Calculated properties

Crystal & System & Method & Remark & Solute free-surface segregation energy, TiN fracture surface vs bulk Mo substitutional site (negative if favourable) [eV] \\
\hline
interfacial Sc at coincident Mo(001)/TiN(001) & one impurity atom per 0.79 nm², near-coincidence match of 8:9 surface cells, in-plane rotation 45°, misfit accommodated by straining TiN -0.7% and -0.7% & DFT (r2SCAN) & not checked against measurements; an idealized interface, with no sites tried inside the TiN & 1.59 \\